Simulation summary

With r2SCAN, we obtain for K₄AsP₃H₄ (P1) (remark: doubtful: it includes the strain energy of another functional's geometry) an energy of mixing from KPH and KAsH in the P1 structure of 3.495 meV/atom.